DFT results

1. Mg3BSb3 (P6_3/m, No. 176): r2SCAN+rVV10 bulk modulus 27 GPa